WBa₂N₃ (space group P1̄) by r²SCAN → distance to the next valence band 1.57 eV
Be₂LiRbCl₆ (space group R3̄) by r2SCAN+rVV10 → distance to the next valence band 0.00 eV
SnInTlBr₆ (space group P312) by r2SCAN+rVV10 → distance to the next valence band 0.82 eV
Re₆TlSe₈Cl₃ (space group P1̄) by r²SCAN → distance to the next valence band 0.01 eV
Cd₃PbCs₄Cl₁₂ (space group Im3̄m) by r2SCAN+rVV10 → distance to the next valence band 0.93 eV
C₆H₅NO₄S (space group P2₁/c) by r2SCAN+rVV10 → distance to the next valence band 0.00 eV
Sr₄AsPCl₂ (space group P2/m) by r2SCAN+rVV10 → distance to the next valence band 0.01 eV
Er2Ti2O7 (space group Fd-3m) by r²SCAN → distance to the next valence band 0.00 eV
CrCu₂Se₄ (space group P4̄2m) by r2SCAN+rVV10 → distance to the next valence band 0.07 eV
BaZnBe2(BO3)2F2 (space group P-3) by r²SCAN → distance to the next valence band 0.13 eV
Ag₃TeS₃Br (space group R3m) by r2SCAN+rVV10 → distance to the next valence band 0.32 eV
ZrO₂ (space group Pnma) by r²SCAN → distance to the next valence band 0.25 eV